First-principles data

| formula | symmetry | system | expt. | method | remark | result |
|---|---|---|---|---|---|---|
| Pt | I4/mmm | (110) surface, 7.1 Å film | Pt (Fm-3m): mean surface energy = 2.28 J/m² (at the melting point) | MEAM (force field) | - | specific surface energy 1.14 J m-2 |
| Al4GaSb3Se3 | Pmm2 | - | - | r2SCAN | - | mean atomic volume 28.3 Å3/atom |
| Al3MnNi2 | - | (110)-oriented film, about 8 Å thick, with Zn for the outermost Al | - | PBEsol | - | net magnetization 0.49 μB per atom |
| Co4MnNi8(100) surface | C2/m | 11.7 Å film | - | PBEsol | - | density of states N(E) averaged over approximately EF ± 0.2 eV 1.293 states/eV per atom; spin polarization near EF -59.80 %; largest single-site spin moment (m_max) 3.012 μB |
| Co8Pt3(100) surface | C2/m | 7.8 Å film | - | PBEsol | - | specific surface energy 2.84 J m-2 |
| Bi3SSbTe5 | Cm | neutral Cu_i, 30-atom cell | - | HSE06+D3(BJ) | - | calculated width of the largest electronic gap close to EF 0.590 eV; calculated HOMO-LUMO gap 0.000 eV |
| Ga5In3Se8 | P3m1 | neutral V_Se (site 8 of 8), 64-atom cell, from the pure elements | - | SCAN+rVV10 | doubtful: it includes the strain energy of another functional's geometry | defect formation enthalpy ΔHf 2.14 eV |
| antiperovskite AlLa3N | - | - | - | HISS | - | density of states N(E) averaged over approximately EF ± 0.4 eV 0.395 states/eV per atom |